Y3TlZnP4 [P-43m], -0.8% biaxial strain in the (001) plane
functional: DFT (PBE)
strain energy E_s: 0.726 meV atom⁻¹
average in-plane stress (σ_xx + σ_yy)/2 (tensile > 0): -0.484 GPa

NbW2Ge3Si3 [I4mm], +2% biaxial strain in the (100) plane
functional: DFT (PBEsol)
remark: doubtful
strain energy E_s: 11.69 meV atom⁻¹